| Compound | Space group | Theory | Result |
|---|---|---|---|
| CuAgAu<sub>2</sub> | I4/mmm, no. 139 | DFT (r2SCAN) | ε″ (interband, 0.5 eV) 48; ε″ (interband, 0.75 eV) 18; ε″ (interband, 1 eV) 13; ε″ (interband, 1.25 eV) 6.0; ε″ (interband, 1.5 eV) 2.7; ε″ (interband, 2 eV) 3.8 |
| Be<sub>3</sub>(AsO<sub>4</sub>)<sub>2</sub>·2H<sub>2</sub>O | C2/c, no. 15 | DFT (r2SCAN) | effective mass m<sub>n</sub>* for electrons 25° away from [101] 0.53 m0; m<sub>e</sub>* along b 0.57 m0; effective mass m<sub>n</sub>* for electrons 2° away from [10−1] 0.60 m0 |
| YVFe<sub>10</sub>Co | Imm2, no. 44 | DFT (r2SCAN) | resistivity × MFP, worst axis 21.1 ×10⁻¹⁶ Ω m²; spin polarization P of the electric current 59 % |
| LaCeO<sub>2</sub>Cl<sub>2</sub> | P4mm, no. 99 | r2SCAN+U | total magnetic moment per atom 0.17 μB per atom |
| KZnAlF<sub>6</sub> | Pnma, no. 62 | DFT (r2SCAN) | zz component of the K electric-field-gradient tensor in its principal axis system -1.05 ×10²¹ V/m²; electric field gradient asymmetry η at the potassium nucleus 0.77; absolute value of the nuclear quadrupole coupling constant of potassium 1.53 MHz; frequency of the uppermost K NQR line 0.839 MHz; zz component of the Zn electric-field-gradient tensor in its principal axis system -5.34 ×10²¹ V/m²; electric field gradient asymmetry η at the zinc nucleus 0.59 |
| Nd<sub>2</sub>Ni<sub>2</sub>In | P4/mbm, no. 127 | DFT (r2SCAN) | 5p-projected electron count per In site in the occupied bands 2.2; occupied In 5p band center relative to the Fermi level -2.04 eV |
| BaLa<sub>2</sub>Zn<sub>3</sub> | P4/mmm, no. 123 | DFT (r2SCAN) | formation energy per atom -0.27 eV/atom |
| K<sub>2</sub>LiAsO<sub>4</sub> | C2/m, no. 12 | DFT (r2SCAN) | absolute value of the nuclear quadrupole coupling constant of arsenic 8.27 MHz; frequency of the uppermost As NQR line 4.15 MHz |
| ScMn6Sn4Ge2 | P6/mmm | DFT (r2SCAN) | orbital-resolved DOS at E<sub>F</sub> for Sc 3d (eV⁻¹ per Sc atom) 1.07; orbital-resolved DOS at E<sub>F</sub> for Mn 3d (eV⁻¹ per Mn atom) 0.68; orbital-resolved DOS at E<sub>F</sub> for Sn 5s (eV⁻¹ per Sn atom) 0.037; orbital-resolved DOS at E<sub>F</sub> for Sn 5p (eV⁻¹ per Sn atom) 0.26; orbital-resolved DOS at E<sub>F</sub> for Ge 4s (eV⁻¹ per Ge atom) 0.026; orbital-resolved DOS at E<sub>F</sub> for Ge 4p (eV⁻¹ per Ge atom) 0.17 |
| MgTiPd<sub>2</sub>Al<sub>2</sub> | P-3m1, no. 164 | DFT (r2SCAN) | resistivity × MFP, worst axis 16.2 ×10⁻¹⁶ Ω m² |
| SrTiPt<sub>2</sub>Al | I-4m2, no. 119 | DFT (r2SCAN) | elastic shear modulus 30.7 GPa; modulus of elasticity in tension 84.0 GPa; Poisson coefficient 0.37; theoretical density 9.07 g/cm^3; B 105 GPa; universal anisotropy 0.47 |
| KCuZrSe3 | Cmcm | DFT (r2SCAN) | zz component of the K electric-field-gradient tensor in its principal axis system -0.78 ×10²¹ V/m²; electric field gradient asymmetry η at the potassium nucleus 0.61; absolute value of the nuclear quadrupole coupling constant of potassium 1.14 MHz; frequency of the uppermost K NQR line 0.607 MHz; zz component of the Cu electric-field-gradient tensor in its principal axis system 0.98 ×10²¹ V/m²; electric field gradient asymmetry η at the copper nucleus 0.10 |
| AgPbPuCl<sub>6</sub> | P4<sub>2</sub>nm, no. 102 | r2SCAN+U | E<sub>hull</sub> 40 meV/atom; theoretical density 4.71 g/cm^3 |
| Ag4Br3Cl | Pmmn | r2SCAN+rVV10 | average electron effective mass 0.26 m0 |
| Fe<sub>2</sub>RhIr<sub>9</sub> | P4/mmm, no. 123 | DFT (r2SCAN) | formation energy per atom -0.06 eV/atom |
| CaMg3Cu2 | P6/mmm | DFT (r2SCAN) | mean net atomic charge of Ca from Bader analysis 1.37 e; mean net atomic charge of Mg from Bader analysis 1.21 e; mean net atomic charge of Cu from Bader analysis -2.51 e |